Compound	Case	Theory	Remark	Result
Ge(111), with one H on each top Ge atom	etch step (*Ge)SiH(OH)2 + H2O(g) → *GeH + SiH(OH)3(g) (H2O breaking the last Si-Ge back bond), 1.25 nm² cell	HSE06-D3(BJ)//r2SCAN+rVV10 with a ωB97M-V cluster correction	r2SCAN+rVV10 missed its lab check on barriers	ΔE‡ relative to the adsorbed reactants 1.13 eV; ETS (relative to separated reactants) 0.74 eV; backward barrier from the surface-bound products 1.75 eV
α-cristobalite SiO₂(101) at a hydroxyl coverage of 4.9 nm⁻² (one OH per silanol Si)	reaction O-SnMe3* + H2O → O-SnMe2(OH)* + CH4 (co-reactant's ligand exchange; following O-H* + SnMe4 → O-SnMe3* + CH4; the grafted Sn is bonded to one O of the surface), computational cell spanning 1.63 nm^2	rev-vdW-DF2//r2SCAN+rVV10	r2SCAN+rVV10 missed its lab check on barriers	barrier height ΔE‡ referenced to the adsorbed reactant state 1.53 eV; energy of the transition state with respect to the infinitely separated reactants 0.82 eV; backward activation energy from the adsorbed product complex 1.75 eV
β-Si₃N₄(0001) (NH₂: 6.0/nm², NH: 6.0/nm²)	reaction N-H* + GeH4 → N-GeH3* + H2 (first ligand exchange), computational cell spanning 1.50 nm^2	RPBE//r2SCAN+rVV10	r2SCAN+rVV10 missed its lab check on barriers	barrier height ΔE‡ referenced to the adsorbed reactant state 2.09 eV; energy of the transition state with respect to the infinitely separated reactants 2.28 eV; backward activation energy from the adsorbed product complex 1.87 eV; overall Ea (max. rise from any state to a later state, incl. desorption) 2.28 eV
unpassivated clean GaN(101̄0) surface	reaction NH3(g) → NH2* + H* (dissociative adsorption; NH2 goes to the Sc atom and H to the N atom) at two bonded surface atoms (bare Sc and bare N), 1.32 nm² simulation cell	rev-vdW-DF2//r2SCAN+rVV10	r2SCAN+rVV10 missed its lab check on barriers	forward reaction barrier from the adsorbed state 0.75 eV; TS energy vs. separated reactants -0.72 eV; reverse barrier 0.94 eV